Computed values

Q: What does DFT-PBEsol give for the (100) surface of NbAuAl [I4mm] (8.9 Å film)?
A: The work function is 4.0 eV.

Q: What does DFT-PBEsol give for the (010) face of orthorhombic Ir3LaMg3Y2 [Amm2] (slab thickness = 12.5 Å)?
A: The work function is 3.1 eV.

Q: What does TM give for the (311) face of metallic silver (Ag) (slab thickness = 12.2 Å)?
A: The work function is 4.2 eV.
In the lab, Ag (Fm-3m) shows a work function of 4.74 eV.

Q: What does DFT-PBEsol give for an atomically thin sheet of Se2Ta5?
A: The work function is 3.9 eV.

Q: What does DFT-r2SCAN give for the (10-11) face of hexagonal Cu2V [P6/mmm] (slab thickness = 10.0 Å)?
A: The work function is 4.6 eV.

Q: What does DFT-r2SCAN give for the (10-10) face of hexagonal BiCaCu [P-62m] (slab thickness = 18.6 Å)?
A: The work function is 2.5 eV.

Task: estimate the HISS result for the (110) face of tetragonal AuRhZr [I4mm] (slab thickness = 12.1 Å).
Answer: work function 4.2 eV

Task: estimate the HISS result for the (11-20) surface of SrLaPt2P2 [P-3m1] (6.2 Å film) (remark: doubtful).
Answer: work function 3.8 eV

Task: estimate the DFT-PBEsol result for a thin film exposing the (010) face of AgPtY (approximately 14 Å thick, indexed in the unit cell of the ordered structure).
Answer: work function 2.7 eV

Q: What does rVV10 give for a thin film exposing the (100) face of LaMgY (approximately 8 Å thick)?
A: The work function is 3.2 eV.

Q: What does DFT-PBEsol give for the (010) face of beta-Bi2Rh (slab thickness = 12.8 Å)?
A: The work function is 4.2 eV.

Q: What does DFT-HSE06 give for an atomically thin sheet of Pd5SnTe2?
A: The work function is 4.6 eV.

Q: What does DFT-HSE06 give for the (110) face of tetragonal Ba2MgSr [P4mm] (slab thickness = 9.0 Å)?
A: The work function is 2.4 eV.

Q: What does DFT-PBEsol give for the (100) face of tetragonal GaIrZr4 [I422] (slab thickness = 6.6 Å)?
A: The work function is 3.5 eV.

Q: What does DFT-PBEsol give for a thin film exposing the (100) face of Ni4Pd (t_film ≈ 7 Å, surface ∥ parent {211}_cubic, outermost Ni → Fe)?
A: The work function is 4.5 eV.

Q: What does DFT-HSE06 give for the (11-20) surface of Pd3Ge4 [R-3m] (5.9 Å film)?
A: The work function is 4.7 eV.

Task: estimate the r2SCAN+rVV10 result for the (11-20) face of rhombohedral InNiO3 [R3c] (slab thickness = 10.4 Å).
Answer: work function 6.2 eV

Q: What does HSE12s give for the (100) face of tetragonal IrSi3Y [I4mm] (slab thickness = 6.2 Å)?
A: The work function is 4.3 eV.

Task: estimate the DFT-PBEsol result for a (001) film of Au3In (about 10 Å thick, with Al for the outermost In).
Answer: work function 5.0 eV

Task: estimate the DFT-r2SCAN result for the (110) surface of Hf8Sn [I4/mmm] (13.4 Å film).
Answer: work function 4.1 eV

Task: estimate the optPBE-vdW result for a thin film exposing the (100) face of Ag3Au4Pd (~10 Å slab cut parallel to {110} of the tetragonal parent structure, with Cd occupying the outermost Ag sites).
Answer: work function 4.8 eV

Task: estimate the r2SCAN+SOC result for the (100) surface of PtIn5 [P21/m] (12.5 Å film).
Answer: work function 4.2 eV

Q: What does DFT-PBEsol give for the (001) surface of HfCo4Ge6 [I-42m] (4.3 Å film)?
A: The work function is 5.0 eV.

Task: estimate the DFT (LDA) result for the (110) surface of Zr2Ni2In [Cmmm] (11.3 Å film).
Answer: work function 3.9 eV

Q: What does DFT-HSE06 give for the (110) face of cubic MoNb2V [Fm-3m] (slab thickness = 4.5 Å)?
A: The work function is 4.5 eV.

Task: estimate the TM result for a thin film exposing the (0001) face of Ag3In3Mg (~11 Å thick, indexed on the ordered crystal's axes, outermost In replaced by Tl) (remark: doubtful).
Answer: work function 3.9 eV

Q: What does DFT-HSE06 give for the (110) face of orthorhombic BaCd2 [Imma] (slab thickness = 8.8 Å)?
A: The work function is 2.8 eV.

Q: What does r2SCAN+rVV10 give for the (010) face of orthorhombic CoGeV [Pnma] (slab thickness = 5.5 Å) (remark: doubtful)?
A: The work function is 4.6 eV.

Q: What does PBEsol+SOC give for the (100) face of orthorhombic F4LiV [Cmmm] (slab thickness = 9.6 Å)?
A: The work function is 6.8 eV.

Task: estimate the DFT-r2SCAN result for the (10-10) face of hexagonal CLa3Sb [P63/mmc] (slab thickness = 6.0 Å).
Answer: work function 2.9 eV

Task: estimate the DFT-r2SCAN result for the (110) face of cubic CoMgRuSi [F-43m] (slab thickness = 10.3 Å).
Answer: work function 4.2 eV

Task: estimate the r2SCAN+rVV10 result for the (11-20) face of rhombohedral Al3Cu2Ni2 [R3m] (slab thickness = 4.0 Å).
Answer: work function 4.5 eV